Simulation summary

[r2SCAN meta-GGA] YGaSi2O7 (C2, monoclinic): volume per atom = 11 Å3/atom
[r²SCAN+SOC] Ge4C (R3m, rhombohedral): formation enthalpy = 0.5 eV/atom
[DFT (PBEsol)] PbFCl-type LaSeF: C13 = 69.84 GPa, C33 = 121.2 GPa, C44 = 45.25 GPa, polycrystalline Poisson's ratio ν (Hill average) = 0.298, longitudinal acoustic velocity (polycrystalline average) = 4.738 km s⁻¹, shear sound speed (polycrystalline) = 2.540 km s⁻¹
[HSE06 hybrid DFT] CsKAg2O4 (C2, monoclinic) (remark: doubtful: the result may have an error that comes from the set-up or the analysis): avg. distance from K to its 6 NNs = 3.007 Å
[BEEF-vdW] rhombohedral graphite (C), under +2.25% shear between [1-100] and [11-20]: energy difference ΔE with respect to the unstrained lattice = 6.120 meV per atom, shear component of the stress tensor = 9.047 GPa
[r²SCAN+D3(BJ)-ATM] Ca2Pd2Mg (Immm, orthorhombic): average DOS within approximately ±0.2 eV of the Fermi level = 0.398 states/eV per atom
[M06-SX] Hf4P (Pm-3m): calculated band gap = 0.0 eV
[PET-OMat-S (machine-learned potential)] TiRu6Rh (Fm-3m, cubic): volume per atom = 14 Å3/atom